Computed values

| formula | symmetry | case | functional | bulk modulus [GPa] | expt. |
|---|---|---|---|---|---|
| rhombohedral AlBSb₂ | R3m | - | PET-OMAD-S (machine-learned potential) | 65 | - |
| monoclinic BiMg₆Sb₃ | Cm | - | PBEsol | 44 | - |
| half-Heusler CoSnTa | - | - | PBEsol | 182 | - |
| zinc-blende GaSb | F-43m | +0.75% biaxial strain in the (110) plane | PBEsol | 49 | unstrained GaSb (zincblende, F-43m): bulk modulus 56.35 GPa (single crystal, 300 K) |
| trigonal AlB₂N₃ | P3m1 | - | PET-OMAD-S (machine-learned potential) | 282 | - |
| Ge5C3 | P-43m | - | PET-OMAD-S (machine-learned potential) | 132 | - |
| PtS | P42/mmc | - | PBEsol | 150 | - |
| cubic LaZn | Pm3̄m | lattice parameters set to MgLa values | PBEsol | 24 | - |
| InGaAlP3 | P3m1 | - | PET-OMAD-S+D3(BJ) (machine-learned potential) | 79 | - |
| tetragonal GeMg₄Sn | P4/mmm | - | PBEsol | 48 | - |
| tetragonal Si₄VW | P4/mmm | - | PBEsol | 209 | - |
| rhombohedral AlInO₃ | R3m | - | PBEsol | 197 | - |
| In2PSb | P3m1 | - | PBEsol | 51 | - |
| fluorite-type Cl₂Sr | Fm3̄m | - | PET-OMAD-S (machine-learned potential) | 37 | bulk modulus 37.88 GPa (fluorite, single crystal, 300 K, adiabatic, resonance) |
| tetragonal B₂Co₂Y | I4/mmm | - | PBEsol | 153 | - |
| rhombohedral K₄P₂Zn | R3̄m | - | PET-OMAD-S (machine-learned potential) | 18 | - |